| Compound | Space group | System | Method | Lowest optical phonon at the zone centre (negative if imaginary) [cm⁻¹] |
|---|---|---|---|---|
| tetragonal ZrTaAu8 intermetallic | P4/m | - | MACE-MPA-0 (machine-learned potential) | 54.34 |
| orthorhombic ruthenium phosphide (RuP4) | C2221 | - | MACE-MPA-0 (machine-learned potential) | 126.1 |
| tetragonal TaNb5W4Al2 intermetallic | I4mm | - | PET-OMat-S (machine-learned potential) | 83.79 |
| trigonal C13SiSn2 | P3m1 | - | PET-OMat-S (machine-learned potential) | 44.55 |
| tetragonal B2PbS4 | I422 | - | r²SCAN | 37.93 |
| cubic indium aluminum sulfide (InAlS3) | Pm-3m | - | SevenNet-0 (machine-learned potential) | -132.9 |
| orthorhombic Ba2IrRuIn4 intermetallic | Amm2 | - | PET-OMat-S (machine-learned potential) | 47.52 |
| tetragonal hafnium titanium carbide (HfTiC) | P4/nmm | - | PET-MAD-S 1.6 (machine-learned potential) | 142.1 |
| KGaSiS4 | I-4 | - | PBEsol | 73.77 |
| monoclinic Bi2O7Si2 | C2/m | - | PBEsol | 59.11 |
| monoclinic zinc chromium oxide (Zn2CrO4) | C2/c | - | MACE-MPA-0 (machine-learned potential) | 65.45 |
| rhombohedral In5N3Sb2 | R3m | - | MACE-MPA-0 (machine-learned potential) | 15.58 |
| Ca2MgAuN | P4/mmm | - | PBEsol | 57.43 |
| tetragonal BrCsIRb | P4/mmm | ε_[100] = -3%, uniaxial | optB88-vdW | 26.32 |
| rhombohedral Al6As5N | R3 | - | MACE-MPA-0 (machine-learned potential) | 79.35 |
| cubic silver zinc cadmium oxide (Ag4ZnCdO8) | F-43m | - | SevenNet-l3i5 (machine-learned potential) | -144.5 |